RPBE//r2SCAN+rVV10 predicts that the ligand transfer Cl* + Sn(acac)2 → acac* + SnCl(acac), which hands acac to a top Mg atom (originally bonded to 5 Cl) on MgCl2 (10-14) (1.56 nm² slab cell) (remark: not checked against measurements) has an energy of the deepest well located, relative to the separated reactants of -0.37 eV and a ΔE (most strongly bound state found → separated products) of -0.06 eV.

ωB97M-V//r2SCAN+rVV10 gives the ligand transfer F* + Hhfac → hfac* + HF, which hands hfac to a top Sn atom (originally bonded to 6 F) on SnF4 (001) (1.65 nm² slab cell) (remark: not checked against measurements) an energy of the deepest well located, relative to the separated reactants of -0.77 eV and a ΔE (most strongly bound state found → separated products) of 0.73 eV.

rev-vdW-DF2//r2SCAN+rVV10 predicts that the ligand transfer F* + SiCl(CH3)3 → Cl* + SiF(CH3)3, which hands Cl to a top Zn atom (originally bonded to 4 F and 1 O) on fluorinated wurtzite ZnO(10-10), with 11.9 F per nm² (1.34 nm² cell) (remark: not checked against measurements; the surface is metastable, as it has a lower form) has an energy of the deepest well located, relative to the separated reactants of -1.51 eV and a ΔE (most strongly bound state found → separated products) of 0.62 eV.